cubic boron arsenide, titanium interstitial (Ti_{i}); DD-RSH-CAM (remark: a lower state may be missing; less sure for a partly filled d or f shell; a charge may not be stable; this method missed its lab check); transition level above valence band (+2/+1) 0.27 eV; transition level below conduction band (+2/+1) 1.52 eV
substrate-free film of 12 cation planes cut parallel to (100) from a halite-type MgO crystal (Fm-3m), bare; r2SCAN+rVV10 (remark: not checked against measurements); spacing between cation layers 1 and 2 (counted from the surface, mean of both faces) 2.071 Å; spacing between cation layers 2 and 3 (counted from the surface, mean of both faces) 2.098 Å; spacing between cation layers 3 and 4 (counted from the surface, mean of both faces) 2.091 Å; spacing between cation layers 4 and 5 (counted from the surface, mean of both faces) 2.093 Å; spacing between cation layers 5 and 6 (counted from the surface, mean of both faces) 2.091 Å; spacing between cation layers 6 and 7 (counted from the surface, mean of both faces) 2.092 Å
a free-standing (001) film of 6 cation layers cut from brookite (Pbca) TiO2, indexed on a 9.2 × 5.4 × 5.1 Å cell, with 3 H2O taken up on each face per 50 Å² cell; one-shot HSE06 on r2SCAN+rVV10 orbitals and geometries (remark: not checked against measurements; sensitive to the arrangement of H; the k-mesh can miss a band edge); ionisation energy (mean of both faces) 7.67 eV
otherwise H-covered GaN(0001), reaction NH3(g) + C2H5* → NH2* + C2H6(g) (exchange with a surface group; the molecule's H atom bonds to the surface group's C atom, and the rest of the molecule stays on the surface) at a surface Ga atom, H on three top atoms in four, a neighbouring Ga bears H, 1.05 nm² cell; r2SCAN+rVV10 (remark: not checked against measurements); adsorption energy before reaction (negative if bound) -1.93 eV; reaction energy (from the separated reactants to the separated products) -0.66 eV; reaction energy (from the separated reactants to the adsorbed products, before desorption) -1.14 eV; desorption energy of the gaseous product 0.48 eV